CaBi intermetallic (P6_3/mmc, #194), -1.6% equibiaxial strain in (0001) by HSE06 => computed band-gap energy 0.0 eV